- RuO2 (I4/m): r²SCAN modulus of rigidity (G) 38 GPa, elastic modulus 103 GPa